Calculations on Zn2CdMg3Se6 (P3m1) with revPBE yield a direction-averaged hole mass m_h (harmonic mean) of 0.479 m_0.
Calculations on Zn3CdO4 (Cm) (+1% uniaxial strain along [100]) with GLLB-SC yield a direction-averaged hole mass m_h (harmonic mean) of 0.591 m_0.
With GGA-PBEsol, we obtain for PbZrBa2O6 (Fm-3m) (remark: doubtful) a direction-averaged hole mass m_h (harmonic mean) of 1.232 m_0.
Calculations on W5S6Se4 (Cm) (-2.4% biaxial strain in the (001) plane, other dimensions held) with GFN1-xTB (tight binding) yield a direction-averaged hole mass m_h (harmonic mean) of 0.601 m_0, an E_strain of 11.18 meV per atom and a mean in-plane stress σ_∥ (positive = tensile) of -4.607 GPa.